{"formula": "Ni2RuMgC", "sg": "P4/mmm", "xc": "HSE", "remark": "without LO-TO splitting", "highest zone-center phonon frequency [cm⁻¹]": 543}
{"formula": "Al4InYSc6N12", "sg": "Cm", "xc": "r²SCAN", "formation energy [eV per atom]": -1.57}
{"formula": "PtSiGe", "sg": "P4/nmm", "xc": "LAK", "calculated band gap [eV]": 0.00}
{"formula": "tetra-auricupride (CuAu)", "case": "-1.5% (100) biaxial strain", "xc": "rev-vdW-DF2", "density of states within about 0.2 eV of the Fermi level [states/eV per atom]": 0.299, "mean Fermi velocity [10⁵ m/s]": 11.19, "energy relative to the unstrained cell [meV/atom]": 3.319, "mean in-plane stress, positive in tension [GPa]": -1.780}
{"formula": "wurtzite-stannite CdCu2SiS4", "case": "+1.5% (010) biaxial strain", "experiment": "unstrained CdCu2SiS4 (wurtz-stannite, Pmn21): band gap 2.45 eV (300 K, indirect)", "xc": "PBEsol0", "calculated band gap [eV]": 2.87}
{"formula": "LaMnNP", "sg": "P4/nmm", "case": "+1.5% biaxial strain in the (001) plane", "xc": "HSE", "density of states within about 0.2 eV of the Fermi level [states/eV per atom]": 0.097, "spin polarisation near the Fermi level [%]": 17.59, "largest spin moment on one atom [μB]": 2.074}
{"formula": "Hg2ZnS3", "sg": "Cc", "xc": "GGA-PBEsol", "volume [Å³ per atom]": 23.2}
{"formula": "W3Hf2Ta3", "sg": "Immm", "case": "lattice parameters set to Ta3Nb2W3 values", "xc": "HSE", "density of states within about 0.2 eV of the Fermi level [states/eV per atom]": 0.739}
{"formula": "EuBa2Sb2", "sg": "P-3m1", "xc": "GGA-PBEsol", "elastic constant C44 [GPa]": 14.91, "largest spin moment on one atom [μB]": 6.655, "Poisson's ratio (Hill average)": 0.322, "longitudinal speed of sound in a polycrystal [km/s]": 2.816, "transverse speed of sound in a polycrystal [km/s]": 1.444, "elastic Debye temperature [K]": 140.9}
{"formula": "ZrTiSe4", "sg": "P2/m", "case": "-2% biaxial strain in the (001) plane", "xc": "r2SCAN+D3(BJ)", "longest distance from Zr to its first shell of neighbours [Å]": 2.671, "strain normal to the (001) plane [%]": 0.632}
{"formula": "Pt5Cr", "sg": "P4/mmm", "xc": "r²SCAN", "density of states within about 0.2 eV of the Fermi level [states/eV per atom]": 1.175, "spin polarisation near the Fermi level [%]": 36.70, "shear modulus (Hill average) [GPa]": 81.68, "Young's modulus (Hill average) [GPa]": 220.3, "elastic constant C11 [GPa]": 391.4, "elastic constant C12 [GPa]": 142.5}
{"formula": "NiGe2SeTe2", "sg": "I4/mmm", "xc": "GGA-PBEsol", "remark": "not the ground state; doubtful", "density of states within about 0.2 eV of the Fermi level [states/eV per atom]": 0.520, "shear modulus (Hill average) [GPa]": 38.43, "Young's modulus (Hill average) [GPa]": 96.44, "elastic constant C11 [GPa]": 108.5, "elastic constant C12 [GPa]": 62.51, "elastic constant C13 [GPa]": 15.56}